Computed values

formula & symmetry & case & method & remark & result \\
\hline
gaseous SiHCl2 & - & name: dichlorosilyl radical & ωB97M-V//ωB97X-D3(BJ) & - & Si 3p contribution to the hole orbital after ionisation without geometry relaxation 45 %; Cl 3p contribution to the hole orbital after ionisation without geometry relaxation 26 %; Si 3s contribution to the hole orbital after ionisation without geometry relaxation 18 %; H 1s contribution to the hole orbital after ionisation without geometry relaxation 7 %; fraction of the orbital vacated by vertical ionization not spanned by the occupied free-atom shells 4 %; √⟨r²⟩ of the orbital emptied upon vertical ionization 1.8 Å \\
amorphous SiO2 with 4.1 Si-CH3 per nm² & - & etch step (*O)2Si(CH3)2 + HCl(g) → (*O)2SiCl(CH3) + CH4(g) (HCl replacing CH3), at the Si that starts bonded to O at 1.64, O at 1.65, C at 1.84 and C at 1.85 Å, whose 1.84 Å bond breaks, 1.45 nm² cell & r2SCAN+rVV10 & one patch of a glass that a learned potential made; one site of one small amorphous model & barrier ZPE correction (referenced to the adsorbed initial state) 0.05 eV; zero-point correction to the barrier measured from the separated reactants 0.09 eV; ΔZPE for reactant adsorption 0.04 eV \\
phenol adsorbed on bare Rh(111) & - & molecularly adsorbed at 1.01 per nm² & r2SCAN+rVV10 & - & d$_{min}$(C_ads-Rh_surf) 2.15 Å; largest adsorption-induced change in C-C bond length 0.074 Å; maximum adsorption-induced C–O bond length change 0.013 Å; maximum adsorption-induced O–H bond length change 0.012 Å \\
the aqueous cleavage of the Si-N bond of Si(NH2)2(OH)-NHSiH3 (a cluster model of silicon nitride) by two HF & - & 3 further explicit waters, etchant at 1 mol/L, its parts already together, associative path & r2SCAN-D4/SMD//B3LYP-D4 & this method missed its lab check; the change with temperature is unreliable; probably overstates the barrier, as another protonated group would leave first; ωB97M-V's Si-N barriers are far below those from measured etch rates & log₁₀(k$_{TST}$/s⁻¹) per bond (80 °C, [preassociated etchant] = 1 M) 5.4 \\
the gas-phase ion-pair formation e⁻ + AsFCl → AsCl⁺ + F⁻ + e⁻ & - & - & PBE0-D3(BJ)//ωB97X-D3(BJ) & not checked against measurements & thermochemical reaction threshold ΔE(0 K) 10.06 eV \\
water-solvated [Zr(C$_{2}$H$_{5}$O$_{2}$)(OH)$_{3}$(H$_{2}$O)] complex & - & distorted octahedral, singlet, ligand bound by 1 alcohol O and 1 alcohol OH, protonated at coordinated alcohol O; ligand, in any protonation state: ethylene glycol & B3LYP-D4/C-PCM with no outer waters & - & bond length from Zr to the ligand's alcohol O 2.041 Å; bond length from Zr to the ligand's alcohol OH 2.369 Å; shortest Zr–OH bond length 2.019 Å; longest Zr–OH bond length 2.031 Å; Zr–OH₂ distance 2.388 Å \\
diamond cubic Si & - & substitutional lead (Pb$_{\mathrm{Si}}$), neutral charge state, defect density 1×10²⁰ cm⁻³ & PBEsol (partly with r2SCAN force constants) + T-matrix and Boltzmann transport & the same calculation in r2SCAN missed its lab check & mean phonon-defect scattering rate at 1 THz (mass perturbation only) 2.0 ns⁻¹; mean phonon-defect scattering rate at 1.5 THz (mass perturbation only) 24 ns⁻¹; mean phonon-defect scattering rate at 2 THz (mass perturbation only) 490 ns⁻¹; mean phonon-defect scattering rate at 3 THz (mass perturbation only) 71 ns⁻¹; mean phonon-defect scattering rate at 4 THz (mass perturbation only) 49 ns⁻¹; mean phonon-defect scattering rate at 6 THz (mass perturbation only) 61 ns⁻¹ \\
CTa & Fm$\bar{3}$m, no. 225 & S randomly substituted for C, 24% of C sites, equivalent to 12.0 per 100 total lattice sites & DFT-PBEsol & - & typical S–S nearest-neighbor distance 3.00 Å; typical distance d(S–C) to the closest C atom 3.12 Å; typical distance d(S–Ta) to the closest Ta atom 2.40 Å; typical C–C nearest-neighbor distance 3.14 Å; typical distance d(C–Ta) to the closest Ta atom 2.12 Å; typical Ta–Ta nearest-neighbor distance 2.92 Å \\
CH$_{3}$C(CH$_{2}$)CH$_{2}$(ads) → CH$_{3}$C(CH)CH$_{2}$(ads) + H(ads) on the Mo(321) surface & - & - & harmonic transition-state theory on RPBE//rev-vdW-DF2 & - & 200 °C forward rate constant, log10(k/s⁻¹) 3.2; 300 °C forward rate constant, log10(k/s⁻¹) 4.9; 400 °C forward rate constant, log10(k/s⁻¹) 6.1; common logarithm of the rate constant of the back reaction in s⁻¹ per site, at 300 °C and unit coverages 2.2 \\
perovskite SrTiO$_{3}$ with 1 Ca substituting for Ti and 1 O vacancy per 4 formula units & - & lowest-energy ordering found, stress-free Cm structure, pseudocubic setting with a ≤ b ≤ c, clamped single-domain response at 0 K & DFT (LDA) & the same calculation in r2SCAN+rVV10 missed its lab check; the perovskite cell is partly reconstructed; the cell is polar, so this may be a frozen ferroelectric's response; omits the quantum motion that keeps real SrTiO3 non-polar & effective dielectric constant along the b axis over a ±1 MV/cm field range 47.4; induced polarization ΔP$_{b}$ at 1 MV/cm (E ∥ b, polarity with the weaker response) 3.96 μC cm⁻²; charged energy density for a b-axis field of 1 MV/cm with the dielectrically stiffer polarity 1.92 J/cm³; b-axis polarisation at 1 MV/cm relative to zero field (softer sense) 4.26 μC cm⁻²; b-axis energy storage density (ESD) at 1 MV/cm in the softer sense 2.12 J/cm³ \\
fluorosilicate glass (SiOF) with 7% F (modelled as Si36F8O68) & - & one HCl molecule, at one cell's bottleneck, centred 2.53 Å from the nearest atom of the undisturbed glass, closest contact H to F 1.75 Å, at the transition state & r2SCAN+rVV10 & the glass is a bond-switching model & highest harmonic frequency of the guest (host atoms fixed) 2850 cm-1; 2nd highest harmonic eigenfrequency of the guest with the glass immobilised 410 cm-1; 3rd highest harmonic vibrational wavenumber of the guest in the rigid glass 290 cm-1; 4th highest harmonic frequency from the guest-only partial Hessian 200 cm-1; 5th highest harmonic frequency from the guest-only partial Hessian 150 cm-1 \\
CSi & P6$_{3}$mc, no. 186 & one Hf atom replacing one Si atom at the (3,1)-type single Shockley SF on (0001), 4H stacking, Zhdanov indices ordered towards the Si face, total charge 0 e & PBEsol on rescaled r2SCAN geometries (VASP) & not checked against measurements & ΔE$_{seg}$ = E(site nearest fault plane) − E(bulk cubic site) 0.173 eV; E$_{seg}$ at the lowest-energy site near the fault (referenced to the cubic site in the bulk, negative means bound) 0.001 eV \\
a-HfO$_{2}$ (6.7 OH/nm²) & - & tetrakis(ethylmethylamido)hafnium adsorbed on a full inhibitor layer of bis(dimethylamino)dimethylsilane (bound by SiMe2(NMe2)2 + H* → SiC4H12N* + C2H7N; 1.7 per nm²), 1.19 nm² surface unit cell & transition-state theory on optB88-vdW//r2SCAN+rVV10 & not checked against measurements; one patch of a glass that a learned potential made; with estimated vibrations & Arrhenius activation energy of molecular desorption at 250 °C 1.21 eV; decadic logarithm of the molecular desorption rate constant in s⁻¹ at 150 °C 6.0; decadic logarithm of the molecular desorption rate constant in s⁻¹ at 250 °C 8.8; decadic logarithm of the molecular desorption rate constant in s⁻¹ at 350 °C 10.6 \\
C & Fd-3m & K on C's site & hybrid DFT (HSE06) & a further charge may be stable & most positive stable charge state 1 e; lower limit of the stable charge states -2 e \\
a free-standing (211) film of 5 cation layers cut from antipolar orthorhombic (Pbca) ZrO2 & - & indexed on a 10.1 × 5.3 × 5.1 Å cell, at -1.5% biaxial strain, bare & one-shot HSE06 on r2SCAN+rVV10 orbitals and geometries & not checked against measurements; the k-mesh can miss a band edge & two-surface average ionization energy (IE) 7.92 eV; mean electron affinity of the two faces 2.71 eV; calculated bandgap energy (counting any surface states) 5.21 eV \\
single interstitial Al atom in a-Ru$_{46}$W$_{28}$N$_{26}$ & - & seeded in the largest open-volume sites and relaxed, site-averaged & PBEsol on r2SCAN geometries & not checked against measurements; a learned potential made the glass; the glass settled further at some sites & heat of solution relative to bulk Al -0.68 eV \\
the reaction TaF5(g) + 39/4 SiH2Cl2(g) → TaSi2(s) + 5/4 SiF4(g) + 13/2 SiHCl3(g) + 13/2 H2(g) & - & - & optB88-vdW//rev-vdW-DF2 & this method missed its lab check, putting depositions too far uphill & electronic reaction energy ΔE$_{r}$ -2.54 eV; Gibbs free energy of reaction at 200 °C and 1 bar partial pressure of each gas -3.85 eV; Gibbs free energy of reaction at 300 °C and 1 bar partial pressure of each gas -4.07 eV; Gibbs free energy of reaction at 400 °C and 1 bar partial pressure of each gas -4.31 eV \\
amorphous 5:1:3 indium-gallium-zinc oxide & - & In atom (bonded to 6 O; to 5 O without the defect; 3.60 Å from the defect) at an O vacancy (charge 0; the missing O was bonded to 3 In and 1 Ga; nearest metals In at 2.0 Å, In at 2.1 Å, In at 2.3 Å, Ga at 2.6 Å and In at 3.5 Å) & HSE06 on r2SCAN geometries & such values missed their lab check, which had only other elements; a learned potential made the glass; it may ionize in a larger cell & nuclear quadrupole interaction constant C_Q(¹¹⁵In) -333 MHz \\
the Ir vacancy on Ir/Si-terminated MnP-type IrSi(010) & - & ideal cut & r2SCAN + transition-state theory with r2SCAN vibrations & this method missed its lab check on pure metals' adatoms; the perfect crystal would probably distort at 0 K; a lower path may exist; this ideal face wouldn't be stable in equilibrium; the crystal distorts easily, so it may depend on the cell; may not be converged with the cell's size & log10 surface mass diffusivity δD [cm³/s], stoichiometric crystal, [100] direction, 100 °C -35.5; log10 surface mass diffusivity δD [cm³/s], stoichiometric crystal, [100] direction, 300 °C -26.8; log10 surface mass diffusivity δD [cm³/s], stoichiometric crystal, [100] direction, 400 °C -24.3 \\
gas-phase reaction Zr(NEtMe)4 + HF → ZrF(NEtMe)3 + HNEtMe & - & - & ωB97M-V//PBE0-D3(BJ) & not checked against measurements; the reactants first form a complex; the barrier from the reactants' complex may be much higher & enthalpy of activation, ΔH‡, at T = 298 K for a single step, with separated reactants as the zero of enthalpy -48.0 kJ mol⁻¹; one-step Gibbs free energy barrier at 298 K and 1 bar relative to the separated reactants 0.0 kJ mol⁻¹; one-step Gibbs free energy barrier at 500 K and 1 bar relative to the separated reactants 32 kJ mol⁻¹; one-step Gibbs free energy barrier at 700 K and 1 bar relative to the separated reactants 65 kJ mol⁻¹ \\
Ta on Zr's site in free-standing monolayer 1T-ZrS2 & - & - & hybrid DFT (HSE06) & a lower bound, as the guest's own compounds aren't counted; not checked against measurements & E$_{f}$ (q = 0, Zr-rich, μ_Ta = μ(bcc Ta)) 2.34 eV; E$_{f}$ (q = 0, S-rich, μ_Ta = μ(bcc Ta)) -2.96 eV \\
reaction 1/2 Co2(CO)8(g) + Si2H6(g) → CoSi2(s) + 4 CO(g) + 3 H2(g) & - & - & rev-vdW-DF2 & this method missed its lab check, putting depositions too far uphill & electronic reaction energy ΔE$_{r}$ 1.32 eV; Gibbs free energy of reaction at 200 °C and 1 bar partial pressure of each gas -2.31 eV; Gibbs free energy of reaction at 300 °C and 1 bar partial pressure of each gas -3.00 eV; Gibbs free energy of reaction at 400 °C and 1 bar partial pressure of each gas -3.68 eV \\
bare β-Si3N4(0001) & - & O atom (in C2H5O; bonded to C, and to Si of the surface) of reacted EtOH (split into C2H5O (on Si) and H (on N)), coverage 0.67 per nm² & HSE06 ΔSCF on r2SCAN+rVV10 geometries & not checked against measurements; the surface is metastable, as it has a lower form; other products may be lower & core-level O 1s binding-energy shift (relative to O bonded to H and C in gaseous EtOH) -1.72 eV \\
EI fragmentation of gaseous P(NH$_{2}$) to P⁺ (P(NH$_{2}$) + e⁻ → P⁺ + NH$_{2}$ + 2e⁻) & - & - & r2SCAN-D4//ωB97X-D3(BJ) & not checked against measurements; a ground state's spin is unsure & thermochemical reaction threshold ΔE(0 K) 13.73 eV \\